formula & space group & system & method & remark & result \\
\hline
diffusion of the interstitial F along the Σ11 (113)[1-10] symmetric tilt grain boundary in fluorite CoSi2 & - & - & PBEsol & not checked against measurements; some host atoms leave their sites in the lowest form; not relaxed in its magnetic state & Em along [1-10] 2.31 eV; lowest activation energy for migration along the boundary minus that in the bulk 0.84 eV; migration barrier in the easiest direction minus the bulk's, plus the segregation energy -0.90 eV \\
zinc-blende BN & - & Be diffusing interstitially, path: the lowest for long-range travel, charge +2 & PBEsol & not checked against measurements & E_mig 1.84 eV; activation volume for migration (positive when the barrier increases with pressure) 0.9 Å3; dE_m/dε for in-plane biaxial strain, (001) plane (ε > 0 in tension) -35 meV/%; minimum strain derivative of the migration barrier over orientations, uniaxial stress along [110] (tensile strain positive) -51 meV/%; maximum strain derivative of the migration barrier over orientations, uniaxial stress along [110] (tensile strain positive) 16 meV/% \\
diffusion of the pair of substitutional Cl and a vacancy on Ir sites along the Σ5 (310)[001] symmetric tilt grain boundary in CsCl-type IrAl & - & - & RPBE & not checked against measurements; a path might leave an antisite behind; a lower path may exist & Em along [1-30] 4.79 eV; lowest activation energy for migration along the boundary minus that in the bulk -1.73 eV; migration barrier in the easiest direction minus the bulk's, plus the segregation energy -3.10 eV \\
RuSi & No. 221 & Pt diffusing interstitially & PBEsol on r²SCAN geometries & not checked against measurements & 3D migration barrier 0.54 eV; formation energy of the highest transition state for Pt migration, referenced to bulk Pt 8.29 eV; true interstitial energy above the ground-state configuration on a host lattice site 0.26 eV; direct interstitial hopping barrier (no intermediate substitutional configuration) 0.29 eV \\
rhombohedral LaAlO3 & - & Si diffusing interstitially, path: the lowest for long-range travel, charge 0 & PBEsol & depends on the cell's size; not checked against measurements & E_mig 1.72 eV \\
TiN & No. 225 & Nb diffusing interstitially & optB86b-vdW on r²SCAN geometries & not checked against measurements; a lower path may be missing & 3D migration barrier 2.04 eV; formation energy of the highest transition state for Nb migration, referenced to bulk Nb 11.92 eV \\
IrSi & No. 62 & V_Ir migration, host-atom diffusion, axes chosen so that c > a > b & r2SCAN & not checked against measurements; an upper bound; activation energies built on it missed their lab check & 3D migration barrier 2.95 eV \\
theta-Al2O3 & - & Ru diffusing interstitially, path: the lowest for long-range travel along one line, charge +1 & PBEsol & not checked against measurements & E_mig 0.42 eV; activation volume for migration (positive when the barrier increases with pressure) 1.8 Å3 \\
Ni2Al3 & No. 164 & vacancy-mediated Pt diffusion, occupying the Al lattice site, associated with a missing Al atom & optB86b-vdW on r²SCAN geometries & not checked against measurements; an upper bound; activation energies built on it missed their lab check & Em in the (001) plane 1.42 eV; upper bound on the 3D migration barrier 2.20 eV; energy of the highest solute–vacancy exchange transition state above the lowest-energy solute–vacancy pair 1.27 eV \\
RuTi & No. 221 & vacancy-mediated Rh diffusion, occupying the Ru lattice site, associated with a missing Ru atom & PBEsol on r²SCAN geometries & not checked against measurements; an upper bound; activation energies built on it missed their lab check & 3D migration barrier 4.19 eV; energy of the highest solute–vacancy exchange transition state above the lowest-energy solute–vacancy pair 4.02 eV \\
diffusion of the interstitial H along the coincidence interface of tetragonal MoSi2(110) with TiN(001) & - & 6:12 coincidence cell, rotation angle 1.7°, TiN strained by 2.7% and -3.8% & RPBE & the same calculation in r2SCAN missed its lab check; an idealized interface & Em along [-111] 0.81 eV; migration activation energy in-plane, at right angles to [-111] 0.81 eV; lowest activation energy for migration along the boundary minus that in the bulk 0.45 eV; migration barrier in the easiest direction minus the bulk's, plus the segregation energy -0.52 eV \\
TaSi2 & P6222 & Re migration by the interstitial mechanism & RPBE on r²SCAN geometries & not checked against measurements & 3D migration barrier 1.64 eV; formation energy of the highest transition state for Re migration, referenced to bulk Re 5.62 eV \\
HfN & No. 225 & vacancy-mediated Bi diffusion, occupying the N lattice site, associated with a missing N atom & optB86b-vdW on r²SCAN geometries & not checked against measurements; activation energies built on it missed their lab check & 3D migration barrier 3.19 eV; energy of the highest solute–vacancy exchange transition state above the lowest-energy solute–vacancy pair 3.00 eV \\
Ta4N5 & No. 87 & Zn diffusing interstitially & r2SCAN & not checked against measurements & Em along [001] 4.93 eV; upper bound on the 3D migration barrier 5.17 eV; formation energy of the highest transition state for Zn migration, referenced to bulk Zn 7.19 eV \\
AuAl2 & No. 225 & vacancy-mediated Zr diffusion, occupying the Al lattice site, associated with a missing Al atom & optB86b-vdW on r²SCAN geometries & not checked against measurements; activation energies built on it missed their lab check & 3D migration barrier 0.88 eV; energy of the highest solute–vacancy exchange transition state above the lowest-energy solute–vacancy pair 0.59 eV \\
WSi2 & No. 139 & Pd diffusing interstitially & PBEsol on r²SCAN geometries & not checked against measurements & Em in the (001) plane 3.33 eV; upper bound on the 3D migration barrier 3.79 eV \\